Cd5TeS4 (space group I-4m2) by r2SCAN with independent particles and HSE06's gap, where absorption reaches 1 per μm (remark: by direct transitions alone, 0.12 eV above the indirect gap) -> photon energy at which absorption reaches 1 per μm 1.56 eV
monoclinic Lu4Al2O9, gap: HSE06, wavelength: 589, thickness: 500 by r2SCAN with independent particles and HSE06's gap, where absorption reaches 1 per μm (remark: by direct transitions alone, 0.06 eV above the indirect gap) -> photon energy at which absorption reaches 1 per μm 5.80 eV
orthorhombic Y2Te3 (space group #70) by r2SCAN+D4 with independent particles and HSE06's gap, where absorption reaches 1 per μm (remark: 0.88 eV above the gap) -> photon energy at which absorption reaches 1 per μm 2.10 eV
triclinic SrCaYBiO6 (space group #2) by r2SCAN with independent particles and HSE06's gap, where absorption reaches 1 per μm (remark: by direct transitions alone, 0.35 eV above the indirect gap) -> photon energy at which absorption reaches 1 per μm 4.17 eV
CuV2O6 (space group P-1), gap: HSE06, wavelength: 193, thickness: 500 by r2SCAN with independent particles and HSE06's gap, where absorption reaches 1 per μm (remark: by direct transitions alone, 0.35 eV above the indirect gap) -> photon energy at which absorption reaches 1 per μm 3.85 eV
wurtz-stannite Cu2ZnSiS4 by r2SCAN+rVV10 with independent particles and HSE06's gap, where absorption reaches 1 per μm -> photon energy at which absorption reaches 1 per μm 2.99 eV
monoclinic Na4CuO3 (space group #9) by r2SCAN+U with independent particles and r2SCAN+U's gap, where absorption reaches 1 per μm (remark: by direct transitions alone, 0.07 eV above the indirect gap) -> photon energy at which absorption reaches 1 per μm 1.59 eV
trigonal BaCoTeO6 (space group #149), gap: own, wavelength: 589, thickness: 500 by r2SCAN+U+rVV10 with independent particles and r2SCAN+U+rVV10's gap, where absorption reaches 1 per μm -> photon energy at which absorption reaches 1 per μm 1.94 eV
wurtzite ZnS, gap: G0W0, wavelength: 589, thickness: 500 by r2SCAN with independent particles and G0W0's gap, where absorption reaches 1 per μm -> photon energy at which absorption reaches 1 per μm 3.88 eV
triclinic AsTeSe2 (space group #1), gap: HSE06, wavelength: 589, thickness: 500 by r2SCAN with independent particles and HSE06's gap, where absorption reaches 1 per μm (remark: by direct transitions alone, 0.55 eV above the indirect gap) -> photon energy at which absorption reaches 1 per μm 2.02 eV
monoclinic ordered MgSnAs0.5P1.5 (space group #5), gap: own, wavelength: 1550, thickness: 500 by r2SCAN with independent particles and r2SCANh's gap, where absorption reaches 1 per μm -> photon energy at which absorption reaches 1 per μm 2.17 eV
calcium ferrite-type SrIn2O4, gap: G0W0, wavelength: 589, thickness: 500 by r2SCAN with independent particles and G0W0's gap, where absorption reaches 1 per μm (remark: by direct transitions alone, 0.31 eV above the indirect gap) -> photon energy at which absorption reaches 1 per μm 4.26 eV
monoclinic HgZn2S3 (space group #9) by an independent-particle absorption spectrum (r2SCAN, shifted to HSE06's gap) -> photon energy at which absorption reaches 1 per μm 2.19 eV, long-wave birefringence by independent particles 0.036, spread of the onset of absorption between polarisations 0.03 eV, long-wave refractive index by independent particles 2.45, electronic permittivity by independent particles 6.00, limiting solar efficiency of a film 50 nm thick 7.4 %
orthorhombic KAs (space group #19) by r2SCAN with independent particles and HSE06's gap, where absorption reaches 1 per μm -> photon energy at which absorption reaches 1 per μm 1.35 eV
monoclinic CdZn2Te3 (space group #9), gap: own, wavelength: 589, thickness: 500 by r2SCAN with independent particles and HSEsol's gap, where absorption reaches 1 per μm -> photon energy at which absorption reaches 1 per μm 1.98 eV
tetragonal Ba2CuScO4 (space group #123), gap: HSE06, wavelength: 589, thickness: 500 by r2SCAN with independent particles and HSE06's gap, where absorption reaches 1 per μm (remark: by direct transitions alone, 0.13 eV above the indirect gap) -> photon energy at which absorption reaches 1 per μm 3.58 eV
hexagonal InAlS3 (space group #169) by r2SCAN+rVV10 with independent particles and HSE06's gap, where absorption reaches 1 per μm (remark: by direct transitions alone, 0.16 eV above the indirect gap) -> photon energy at which absorption reaches 1 per μm 3.64 eV
tetragonal Bi2O2Se (space group #139) by r2SCAN with independent particles and HSE06's gap, where absorption reaches 1 per μm (remark: by direct transitions alone, 1.07 eV above the indirect gap) -> photon energy at which absorption reaches 1 per μm 2.21 eV
Cu2Ga2Se3S (space group C2), gap: HSE06, wavelength: 589, thickness: 500 by r2SCAN+rVV10 with independent particles and HSE06's gap, where absorption reaches 1 per μm -> photon energy at which absorption reaches 1 per μm 1.71 eV
Ba8Y4CuW3O24 (space group I4/mmm) by r2SCAN+U with independent particles and r2SCAN+U's gap, where absorption reaches 1 per μm (remark: by direct transitions alone, 1.09 eV above the indirect gap) -> photon energy at which absorption reaches 1 per μm 2.56 eV
chalcopyrite MgSiAs2 (space group I-42d) by an independent-particle absorption spectrum (r2SCAN+rVV10, shifted to G0W0's gap) (remark: 0.82 eV above the gap) -> photon energy at which absorption reaches 1 per μm 2.92 eV
orthorhombic ordered In0.5GaAl0.5O3 (space group #33) by r2SCAN with independent particles and HSE06's gap, where absorption reaches 1 per μm -> photon energy at which absorption reaches 1 per μm 4.34 eV
monoclinic ordered AgAlTe0.5Se1.5 (space group #5) by r2SCAN with independent particles and HSE06's gap, where absorption reaches 1 per μm -> photon energy at which absorption reaches 1 per μm 2.38 eV
orthorhombic La2Ti2O7 (space group #36) by r2SCAN with independent particles and HSE06's gap, where absorption reaches 1 per μm (remark: by direct transitions alone, 0.19 eV above the indirect gap) -> photon energy at which absorption reaches 1 per μm 4.73 eV
triclinic CsAs2Te4 (space group #2) by r2SCAN+rVV10 with independent particles and HSE06's gap, where absorption reaches 1 per μm (remark: by direct transitions alone, 0.09 eV above the indirect gap) -> photon energy at which absorption reaches 1 per μm 1.50 eV
orthorhombic Sc2Mo3O12 by r2SCAN with independent particles and HSE06's gap, where absorption reaches 1 per μm (remark: by direct transitions alone, 0.12 eV above the indirect gap) -> photon energy at which absorption reaches 1 per μm 5.27 eV
Mg2ZnTe3 (space group Cmc21) by r2SCAN with independent particles and HSE06's gap, where absorption reaches 1 per μm -> photon energy at which absorption reaches 1 per μm 2.98 eV
ilmenite MgTiO3, gap: HSE06, wavelength: 589, thickness: 500 by r2SCAN with independent particles and HSE06's gap, where absorption reaches 1 per μm -> photon energy at which absorption reaches 1 per μm 5.43 eV
trigonal Ba3CaNb2O9 (space group #164), gap: HSE06, wavelength: 589, thickness: 500 by r2SCAN with independent particles and HSE06's gap, where absorption reaches 1 per μm (remark: by direct transitions alone, 0.31 eV above the indirect gap) -> photon energy at which absorption reaches 1 per μm 4.65 eV
monoclinic LiCu5I6 (space group #5) by r2SCAN with independent particles and HSE06's gap, where absorption reaches 1 per μm -> photon energy at which absorption reaches 1 per μm 3.04 eV
cubic ordered Cd0.125Zn0.875Se (space group #216) by r2SCAN with independent particles and HSE06's gap, where absorption reaches 1 per μm -> photon energy at which absorption reaches 1 per μm 2.18 eV
monoclinic HgZn2Se3 (space group #9) by an independent-particle absorption spectrum (r2SCAN, shifted to HSE06's gap) -> photon energy at which absorption reaches 1 per μm 1.47 eV, long-wave birefringence by independent particles 0.040, spread of the onset of absorption between polarisations 0.03 eV, long-wave refractive index by independent particles 2.68, electronic permittivity by independent particles 7.19, limiting solar efficiency of a film 50 nm thick 13.1 %